| Compound | Symmetry | Case | Functional | Remark | Result |
|---|---|---|---|---|---|
| α-tellurium dioxide | P41212 | neutral oxygen self-interstitial (O(i)), 24-atom host supercell, O-rich regime | PBE | doubtful | formation energy E_f 1.33 eV |
| ordered PbS0.5Se0.25Te0.25 | P2/m | neutral missing lead atom (v(Pb)) (next to 3 S, 2 Se and 1 Te), 32-atom host supercell | PBE | - | calculated widest band gap in the vicinity of the Fermi level 0.637 eV; calculated ε(lowest unoccupied) − ε(highest occupied) 0.000 eV |
| zirconium diarsenide (ZrAs2) | Pnma | - | TPSS | - | density of states N(E) averaged over approximately E_F ± 0.4 eV 0.184 states/eV per atom |
| GeSiO4 | P21/c | (010) surface, 6.5 Å film | PBEsol | - | IP 8.52 eV |
| t-tellurium | - | neutral interstitial hydrogen (H(i)), 27-atom supercell, elemental reference states | revTPSS | doubtful: it includes the strain energy of another functional's geometry | formation energy E_f 1.32 eV |
| Ga2AlAs3 | Imm2 | mercury atom occupying a gallium lattice site (Hg(Ga)), substitution level 1/10 | PBEsol | - | lattice parameter a 4.040 Å; unit-cell parameter b 12.07 Å; lattice constant c 5.727 Å; mean distance between the dopant and its 4 nearest neighbours 2.594 Å; ΔV/V (per-atom volumes) 1.162 % |
| KCuMnS2 | I-4m2 | (100) surface, 5.8 Å film | WC | - | net spin moment 0.88 μ_B/atom |
| ordered Sn0.25Si1.25Ge0.5C | P3m1 | neutral silicon antisite on the germanium site (Si(Ge)) (3-fold site), 36-atom host supercell | PBE | - | density of states N(E) averaged over approximately E_F ± 0.4 eV 0.161 states/eV per atom |